Formula	Symmetry	System	Functional	Remark	Result	experimental value
In$_4$AlPAs$_4$	I-4m2	Sn$_{\mathrm{In}}$ (next to 2 As and 2 P), 1 out of 12	optB88-vdW	-	calculated gap between filled and empty levels 0.000 eV	-
(11-20)-oriented NaRhS$_2$ surface	P-3m1	9.0 Å thin film	DFT-PBEsol	-	ionization potential 4.59 eV	-
W$_2$Mo$_4$AlGa	Pmmm	-	AM05	-	density of states within about 0.4 eV of the Fermi level 0.422 states/eV per atom	-
Ta$_3$Ge$_2$	P4/mbm	-	WC	-	density of states within about 0.2 eV of the Fermi level 0.555 states/eV per atom	-
Mg3Cd3S5Te	Cm	-	r2SCAN+rVV10	-	calculated widest gap near the Fermi level 1.654 eV; calculated gap between filled and empty levels 1.654 eV	-
SnTe2	Pa-3	(110) surface, 5.3 Å film	vdW-DF3-opt2	doubtful: it includes the strain energy of another functional's geometry	surface energy 0.27 J/m²	-
Mg$_5$Rh$_6$Bi	-	(010) film, thickness ≈ 13 Å, indexed as {110} in the underlying cubic cell, Zn substituted for the outermost Mg	DFT-PBEsol	-	work function 4.74 eV	-
Sn5Ge5Si6	P3m1	Sb substituting for Ge (site 5 of 5), 1 in 15	DFT-r2SCAN	-	lattice constant a 4.152 Å; lattice constant c 27.44 Å; mean distance from the doped site to its 4 nearest neighbours 2.727 Å; change in volume per atom 1.124 %	-
Sc$_2$Rh$_5$AlB$_2$	P4/mbm	v$_{\mathrm{Rh}}^{0}$ (4-fold site), vs. pure elements, 40 atoms/cell	optB88-vdW	doubtful: it includes the strain energy of another functional's geometry	formation energy 2.34 eV	-
WMo$_2$Se$_4$Te$_2$	-	Bi$_{\mathrm{Se}}$ (site 2 of 4) in a sheet, 1 out of 12	DFT-r2SCAN	doubtful	ionization potential 5.50 eV	-
LaCr$_2$P$_2$	I4/mmm	-	PET-OMat-S (machine-learned potential)	-	bulk modulus 81 GPa	-
K3PtH5	P4/mbm	Fe substituting for Pt, 1 in 4	DFT-r2SCAN	-	substitution energy 2.96 eV	-
ilmenite MgTiO$_3$	-	Ru$_{\mathrm{Ti}}$, 1 out of 14	r2SCAN0	doubtful	calculated widest gap near the Fermi level 3.370 eV	undoped MgTiO3 (R-3): band gap = 3.7 eV (298 K)
GaAlBi$_2$	R3m	H$_{\mathrm{i}}^{0}$, simulation box of 28 atoms	DFT (LDA)	-	density of states within about 0.4 eV of the Fermi level 0.128 states/eV per atom	-
Cu$_7$Al	Fm-3m	v$_{\mathrm{Cu}}^{0}$ (next to 2 Al and 10 Cu), simulation box of 32 atoms	DFT-PBEsol	-	density of states within about 0.4 eV of the Fermi level 0.300 states/eV per atom	-
HfZrN2	Pmmn	neutral N vacancy, 32-atom cell, from the pure elements	DFT-r2SCAN	-	formation energy 3.70 eV	-
Pt5Cu2Ga	Pbam	(100) surface, 8.1 Å film	DFT-r2SCAN	-	work function 5.00 eV	-
MgCd4Se5	I-4	(100) surface, 19.1 Å film	BEEF-vdW	doubtful: it includes the strain energy of another functional's geometry	surface energy 0.61 J/m²	-
Ba4SrGaAl5	P-6m2	neutral Al vacancy (6-fold site), 33-atom cell	DFT-r2SCAN	-	mean outward shift of the defect site's first shell of neighbours 0.037 Å; largest shift of a host atom 0.463 Å	-
(100)-oriented TiWO$_3$ surface	C2/m	10.4 Å thin film	MS0	-	work function 4.03 eV	-
Ni$_5$Al	P-62m	-	EAM (force field)	-	shear modulus (Hill average) 65.39 GPa; Young's modulus (Hill average) 173.4 GPa; elastic constant C11 274.1 GPa; elastic constant C12 159.4 GPa; elastic constant C13 86.51 GPa; elastic constant C33 288.4 GPa	-
Pd$_4$Pt$_4$Sn	I4/mmm	-	DFT-PBEsol	-	density of states within about 0.4 eV of the Fermi level 1.019 states/eV per atom; energy of mixing from Pd8Sn and Pt8Sn in the I4/mmm structure 9.324 meV/atom	-
ZnPS$_3$	P-1	-	rVV10	-	volume 21.6 Å³ per atom	-
Cs3Na3As2	R-3m	Cd substituting for Na, 1 in 12	DFT-HSE06	-	calculated widest gap near the Fermi level 0.471 eV; largest spin moment on one atom 0.013 μB	-